Formula  Space group  Functional  Result
Rh2BiSb  P21/c  DFT-r2SCAN  Rh 4d orbital occupancy per atom 8.5; barycentre of the filled part of the Rh 4d band referenced to the Fermi energy -2.64 eV; Bi 6s orbital occupancy per atom 1.7; barycentre of the filled part of the Bi 6s band referenced to the Fermi energy -11.50 eV; Bi 6p orbital occupancy per atom 3.1; barycentre of the filled part of the Bi 6p band referenced to the Fermi energy -3.70 eV
MnPt2Au6  C2/m  DFT-r2SCAN  Mn 3d orbital occupancy per atom 5.4; barycentre of the filled part of the Mn 3d band referenced to the Fermi energy -3.30 eV; Pt 5d orbital occupancy per atom 9.2; barycentre of the filled part of the Pt 5d band referenced to the Fermi energy -2.69 eV; Au 5d orbital occupancy per atom 9.7; barycentre of the filled part of the Au 5d band referenced to the Fermi energy -4.44 eV
Rh2MgGe2  P21/m  DFT-r2SCAN  Rh 4d orbital occupancy per atom 8.5; barycentre of the filled part of the Rh 4d band referenced to the Fermi energy -3.09 eV; Ge 4s orbital occupancy per atom 1.4; barycentre of the filled part of the Ge 4s band referenced to the Fermi energy -9.56 eV; Ge 4p orbital occupancy per atom 2.8; barycentre of the filled part of the Ge 4p band referenced to the Fermi energy -4.23 eV
TlHgIrF6  P-31c  DFT-r2SCAN  Ir 5d orbital occupancy per atom 6.9; barycentre of the filled part of the Ir 5d band referenced to the valence band edge E_v -2.00 eV; F 2p orbital occupancy per atom 5.6; barycentre of the filled part of the F 2p band referenced to the valence band edge E_v -5.16 eV